DFT results

Q: What does a mean-field microkinetic model on rev-vdW-DF2 (worse than guessing on published processes) give for thermal ALD of NbSi2 on Si-terminated NbSi2(10-12) from NbF5, then SiH3CH3 (doses: 10 Pa for 2 s then 100 Pa for 10 s, with 5 s purges) (remark: this model missed its lab check; saturation is unsure, as dense layers rebuild the surface; self-limited growth, off the film's composition, with solid Nb6C5 favoured; not yet steady)?
A: The net Nb deposition per ALD cycle at 200 °C is 0.64 atoms/nm² and the net Si deposition per ALD cycle at 200 °C is 0.00 atoms/nm².